DFT results

Crystal  Space group  System  Method  Subthreshold swing of the n-type transistor [mV per decade]  Drain-induced barrier lowering of the n-type transistor [mV/V]  Mobility of electrons along the channel [cm²/(V s)]  Rate at which polar phonons scatter the channel's electrons [per ps]
Mg2In4Ge2AsP7  Cm  carriers: electrons, level: amset, length: 16, thickness: 5, oxide: 1, gates: 2, supply: 0.7, off: -8  DFT (r2SCAN)  67  43  1660  8.2
Pb₂Se₅  P2₁2₁2, orthorhombic  carriers: electrons, level: amset, length: 12, thickness: 3, oxide: 0.7, gates: 2, supply: 0.6, off: -8  DFT (r2SCAN)  70  59  34.2  96.8